DFT results

formula & case & method & remark & transition-state energy relative to the gas-phase molecule and pristine glass [eV] \\
\hline
amorphous Zr2Al2O7 & reaction Al-O + H2 → Al-H + H-O of one molecule with one Al-O bond, at one 1.73 Å bond picked as typical, with the attacked Al bonded to 4 O, and the leaving O to 2 Al and 1 Zr at angles of 117° and 130° to the bond & PBE0-D3(BJ) on r²SCAN+rVV10 geometries & barely checked against measurements; a learned potential made the glass; other bonds change too; probably about 0.2 eV too low, to judge by coupled cluster on molecules; the search is unsure in glasses with a metal; the attacked bond doesn't fully break & 2.08 \\